- AlBN2 (Cm), (010) face, 8.2 Å thick film: HSE06@PBE computed smallest direct gap 3.308 eV